Cs2O [#137]; GGA-PBE; ΔHf: -0.9 eV per atom; vs measured: Cs2O (hexagonal, R-3m): formation enthalpy -346 kJ/mol (298 K)